Relaxed structures from a DFT study of the reaction O-Fe(iPr-amd)* + HCOOH → O-Fe(O2CH)* + HiPr-amd (co-reactant's ligand exchange; following O-H* + Fe(iPr-amd)2 → O-Fe(iPr-amd)* + HiPr-amd; the grafted Fe is bonded to one O and one OH of the surface; iPr-amd = N,N'-diisopropylacetamidinato) on α-cristobalite SiO2(101) with 4.9 single silanols per nm²

They can include metastable forms and reference structures, such as a clean host or a free molecule. Learned potentials proposed many of the starting structures, and made any amorphous part.

A slab (CFeH16O66Si32, net moment 4 μB), relaxed in r2SCAN+rVV10 with the first 40 atoms held:
116
Lattice="12.8567 0 0 -2.0524 12.6918 0 0 0 27.5" pbc="T T F"
H 7.08 2.814 6
H 3.353 5.987 6
H -0.375 9.16 6
H 8.755 12.333 6
H 1.73 0.184 6.474
H 10.859 3.357 6.474
H 7.132 6.53 6.474
H 3.405 9.703 6.474
O 5.86 1.102 7.332
O 2.133 4.275 7.332
O 11.262 7.448 7.332
O 7.535 10.621 7.332
Si 6.589 2.542 7.355
Si 2.862 5.715 7.355
Si -0.866 8.888 7.355
Si 8.264 12.061 7.355
Si 2.254 0.294 7.843
O 9.266 0.518 7.774
Si 11.383 3.467 7.843
O 5.539 3.691 7.774
Si 7.656 6.64 7.843
O 1.812 6.864 7.774
Si 3.929 9.813 7.843
O 10.942 10.037 7.774
O 0 2.816 7.898
O 9.129 5.989 7.898
O 5.402 9.162 7.898
O 1.675 12.335 7.898
Si 5.232 0.017 8.345
O 2.383 1.84 8.29
Si 1.505 3.19 8.345
O 11.512 5.013 8.29
Si 10.634 6.363 8.345
O 7.785 8.186 8.29
Si 6.907 9.536 8.345
O 4.058 11.358 8.29
O 7.806 2.577 8.414
O 4.078 5.75 8.414
O 0.351 8.923 8.414
O 9.48 12.096 8.414
Si 9.107 1.721 8.85
O 10.408 2.677 8.863
Si 5.377 4.891 8.853
O 6.678 5.848 8.863
Si 1.65 8.065 8.854
O 2.953 9.019 8.864
Si 10.779 11.238 8.855
O -0.775 12.193 8.864
O 5.255 0.649 9.826
O 1.531 3.839 9.82
O 10.662 7.014 9.818
O 6.903 10.167 9.832
O 5.189 4.302 10.346
O 8.929 1.157 10.353
O 1.457 7.486 10.352
O 10.572 10.677 10.356
O 0.079 2.177 11.233
O 9.147 5.392 11.216
Si 9.966 6.789 11.249
Si 4.575 0.419 11.265
Si 0.855 3.599 11.259
O 5.422 8.573 11.307
Si 6.239 9.973 11.289
O 1.718 11.707 11.264
O 3.565 1.645 11.573
O -0.17 4.803 11.584
O 8.97 8.016 11.569
O 5.267 11.218 11.622
Si 9.403 1.412 11.881
Si 5.65 4.537 11.882
Si 1.906 7.708 11.893
Si 11.049 10.884 11.892
O -0.344 10.26 12.123
O 10.864 0.791 12.155
O 9.528 2.985 12.221
O 7.123 3.938 12.155
O 5.757 6.111 12.215
O 3.373 7.095 12.166
O 2.017 9.273 12.264
O -1.682 12.45 12.271
O 5.73 0.455 12.399
Si 12.417 1.148 12.38
O 2.011 3.622 12.392
Si 8.667 4.343 12.361
O 11.115 6.777 12.389
Si 4.92 7.479 12.399
O 7.409 9.975 12.407
Si 1.195 10.666 12.408
Si 3.333 2.751 12.732
Si -0.416 5.918 12.736
Si 8.73 9.108 12.744
O 8.339 0.672 12.843
O 4.597 3.757 12.835
O 0.846 6.923 12.835
O 9.994 10.112 12.848
Si 5.039 12.341 12.776
O -0.2 1.846 13.836
O 8.909 5.03 13.822
O 5.139 8.072 13.9
O 1.467 11.314 13.857
O 2.994 1.995 14.138
H 9.82 4.991 14.148
O -0.766 5.177 14.146
O 8.391 8.344 14.141
H 3.294 1.081 14.222
H 0.711 1.813 14.163
H 8.714 7.441 14.244
H 6.062 8.22 14.153
O 4.785 11.66 14.218
H -0.416 4.288 14.276
Fe 3.055 11.038 14.729
H 5.561 10.861 15.132
O 5.887 10.196 15.886
O 3.679 9.921 16.232
C 4.876 9.664 16.46
H 5.123 8.926 17.228

A slab (C8FeH32N2O64Si32, net moment 4 μB), relaxed in r2SCAN+rVV10 with the first 40 atoms held:
139
Lattice="12.8567 0 0 -2.0524 12.6918 0 0 0 27.5" pbc="T T F"
H 7.08 2.814 6
H 3.353 5.987 6
H -0.375 9.16 6
H 8.755 12.333 6
H 1.73 0.184 6.474
H 10.859 3.357 6.474
H 7.132 6.53 6.474
H 3.405 9.703 6.474
O 5.86 1.102 7.332
O 2.133 4.275 7.332
O 11.262 7.448 7.332
O 7.535 10.621 7.332
Si 6.589 2.542 7.355
Si 2.862 5.715 7.355
Si -0.866 8.888 7.355
Si 8.264 12.061 7.355
Si 2.254 0.294 7.843
O 9.266 0.518 7.774
Si 11.383 3.467 7.843
O 5.539 3.691 7.774
Si 7.656 6.64 7.843
O 1.812 6.864 7.774
Si 3.929 9.813 7.843
O 10.942 10.037 7.774
O 0 2.816 7.898
O 9.129 5.989 7.898
O 5.402 9.162 7.898
O 1.675 12.335 7.898
Si 5.232 0.017 8.345
O 2.383 1.84 8.29
Si 1.505 3.19 8.345
O 11.512 5.013 8.29
Si 10.634 6.363 8.345
O 7.785 8.186 8.29
Si 6.907 9.536 8.345
O 4.058 11.358 8.29
O 7.806 2.577 8.414
O 4.078 5.75 8.414
O 0.351 8.923 8.414
O 9.48 12.096 8.414
Si 5.38 4.896 8.849
Si 9.107 1.719 8.852
O 10.407 2.676 8.865
O 6.681 5.852 8.862
Si 1.65 8.063 8.852
O 2.952 9.019 8.863
Si 10.779 11.236 8.854
O -0.777 12.194 8.863
O 5.221 0.656 9.831
O 1.521 3.822 9.828
O 10.653 7.007 9.823
O 6.928 10.191 9.819
O 1.461 7.449 10.333
O 10.574 10.656 10.346
O 8.926 1.144 10.355
O 5.215 4.336 10.354
O 9.194 5.352 11.244
O 5.447 8.539 11.215
Si 4.536 0.44 11.279
O 0.05 2.172 11.254
Si 0.841 3.587 11.267
Si 9.98 6.771 11.262
Si 6.25 9.942 11.254
O 1.695 11.727 11.281
O 3.569 1.68 11.639
O -0.177 4.803 11.584
O 8.958 7.976 11.592
O 5.23 11.149 11.6
Si 9.398 1.361 11.89
Si 5.671 4.578 11.888
Si 1.928 7.703 11.865
Si 11.074 10.854 11.878
O 3.401 7.088 12.132
O -0.327 10.22 12.101
O 10.86 0.75 12.168
O 7.132 3.954 12.182
O 2.055 9.27 12.175
O -1.672 12.424 12.244
O 9.5 2.927 12.263
O 5.803 6.146 12.256
O 5.73 0.459 12.39
Si 12.418 1.111 12.387
O 1.981 3.613 12.41
Si 8.688 4.315 12.387
O 11.135 6.789 12.395
Si 4.936 7.504 12.361
O 7.403 9.957 12.388
Si 1.214 10.641 12.416
Si -0.393 5.928 12.732
Si 8.731 9.1 12.739
Si 5.003 12.292 12.712
O 8.328 0.583 12.831
Si 3.337 2.81 12.789
O 4.596 3.829 12.825
O 0.878 6.92 12.822
O 10 10.092 12.83
O 5.157 8.222 13.814
O -0.193 1.771 13.858
O 8.948 4.985 13.853
O 1.474 11.205 13.868
H 9.871 4.977 14.148
H 6.064 8.185 14.15
H 0.707 1.703 14.204
O 3.069 2.182 14.249
O -0.747 5.202 14.151
O 8.372 8.376 14.156
H 4.848 10.625 14.222
O 4.659 11.572 14.161
H 6.459 2.306 14.285
H -0.322 4.356 14.33
H 8.765 7.513 14.323
H 3.858 1.869 14.772
Fe 2.621 12.115 14.994
H 6.732 4.432 15.234
C 6.379 2.314 15.377
H 5.033 4.023 15.493
H 7.975 0.862 15.615
H 8.52 2.544 15.558
N 5.316 1.34 15.656
C 6.055 3.76 15.766
C 7.736 1.878 15.927
H 6.192 3.942 16.833
H 0.607 10.407 16.799
C 4.828 1.051 16.872
N 2.119 12.59 16.88
H -0.577 12.667 16.936
H 7.757 1.915 17.019
H 2.027 10.103 17.809
C 1.065 10.617 17.769
C 1.959 0.154 17.9
H 4.408 2.854 17.93
C 1.25 12.119 17.942
H 2.089 1.231 18.019
C 4.964 1.927 18.082
H 6.005 2.199 18.248
H 0.421 10.211 18.55
H -0.756 12.489 18.691
H 1.718 12.294 18.921
H 4.583 1.436 18.974

A slab (CFeH16O66Si32, net moment 4 μB), relaxed in r2SCAN+rVV10 with the first 40 atoms held:
116
Lattice="12.8567 0 0 -2.0524 12.6918 0 0 0 27.5" pbc="T T F"
H 7.08 2.814 6
H 3.353 5.987 6
H -0.375 9.16 6
H 8.755 12.333 6
H 1.73 0.184 6.474
H 10.859 3.357 6.474
H 7.132 6.53 6.474
H 3.405 9.703 6.474
O 5.86 1.102 7.332
O 2.133 4.275 7.332
O 11.262 7.448 7.332
O 7.535 10.621 7.332
Si 6.589 2.542 7.355
Si 2.862 5.715 7.355
Si -0.866 8.888 7.355
Si 8.264 12.061 7.355
Si 2.254 0.294 7.843
O 9.266 0.518 7.774
Si 11.383 3.467 7.843
O 5.539 3.691 7.774
Si 7.656 6.64 7.843
O 1.812 6.864 7.774
Si 3.929 9.813 7.843
O 10.942 10.037 7.774
O 0 2.816 7.898
O 9.129 5.989 7.898
O 5.402 9.162 7.898
O 1.675 12.335 7.898
Si 5.232 0.017 8.345
O 2.383 1.84 8.29
Si 1.505 3.19 8.345
O 11.512 5.013 8.29
Si 10.634 6.363 8.345
O 7.785 8.186 8.29
Si 6.907 9.536 8.345
O 4.058 11.358 8.29
O 7.806 2.577 8.414
O 4.078 5.75 8.414
O 0.351 8.923 8.414
O 9.48 12.096 8.414
Si 9.107 1.721 8.849
O 10.408 2.676 8.865
Si 5.377 4.892 8.855
O 6.679 5.848 8.863
Si 1.648 8.065 8.853
O 2.954 9.017 8.864
Si 10.781 11.237 8.855
O -0.776 12.196 8.862
O 5.26 0.661 9.82
O 1.53 3.835 9.823
O 10.651 7.009 9.822
O 6.906 10.166 9.834
O 8.926 1.145 10.35
O 1.434 7.489 10.346
O 5.193 4.315 10.355
O 10.598 10.668 10.355
Si 4.56 0.411 11.246
O 0.07 2.182 11.238
O 9.161 5.379 11.238
O 1.736 11.686 11.224
Si 0.857 3.598 11.264
Si 9.97 6.783 11.261
O 5.465 8.529 11.302
Si 6.256 9.938 11.29
O 3.55 1.628 11.565
O -0.16 4.807 11.594
O 8.972 8.006 11.594
O 5.248 11.162 11.633
Si 9.416 1.391 11.873
Si 5.653 4.524 11.896
Si 1.914 7.705 11.879
Si 11.085 10.88 11.89
O 10.873 0.768 12.147
O 3.38 7.068 12.092
O -0.308 10.266 12.141
O 9.523 2.958 12.228
O 7.129 3.923 12.154
O 5.759 6.089 12.272
O 2.051 9.265 12.253
O -1.659 12.452 12.253
O 5.731 0.455 12.373
Si 12.426 1.137 12.378
O 2.013 3.608 12.398
Si 8.672 4.324 12.374
O 11.128 6.783 12.391
Si 4.911 7.459 12.399
O 7.425 9.983 12.408
Si 1.242 10.665 12.406
Si 3.33 2.728 12.736
Si -0.402 5.926 12.743
Si 5.025 12.341 12.709
O 8.352 0.62 12.83
O 4.603 3.722 12.834
O 0.863 6.927 12.836
Si 8.751 9.117 12.755
O 10.019 10.115 12.839
O -0.203 1.818 13.841
O 8.914 4.986 13.842
O 1.563 11.355 13.815
O 5.033 8.097 13.885
O 2.998 1.96 14.133
H 3.305 1.047 14.215
H 0.7 1.768 14.184
H 9.826 4.956 14.166
O -0.76 5.197 14.156
O 8.414 8.399 14.173
O 4.696 11.692 14.199
H -0.36 4.338 14.33
H 8.798 7.534 14.347
H 5.91 8.146 14.283
H 5.404 11.305 14.728
Fe 2.876 10.969 15.063
O 4.297 10.268 16.434
O 2.156 10.374 16.89
C 3.336 10.079 17.231
H 3.524 9.656 18.226

A molecule (C8H18N2), relaxed in r2SCAN+rVV10:
28
C8H18N2
C 3.358 0.302 -0.949
C 1.864 0.01 -0.996
C 1.419 -0.318 -2.422
N 1.15 1.173 -0.498
C -0.026 1.033 -0.006
C -0.74 2.262 0.48
N -0.734 -0.149 0.053
C -1.817 -0.418 0.995
C -2.622 -1.603 0.483
C -1.298 -0.669 2.41
H 3.936 -0.551 -1.31
H 3.581 1.169 -1.575
H 3.672 0.534 0.069
H 1.687 -0.879 -0.36
H 1.625 0.537 -3.069
H 1.959 -1.184 -2.812
H 0.349 -0.525 -2.473
H -1.687 2.399 -0.047
H -0.964 2.21 1.548
H -0.098 3.118 0.295
H -2.463 0.462 1.003
H -1.991 -2.495 0.426
H -3.021 -1.403 -0.511
H -3.45 -1.827 1.156
H -0.675 -1.566 2.428
H -0.693 0.167 2.762
H -2.123 -0.816 3.109
H -0.198 -0.971 -0.188
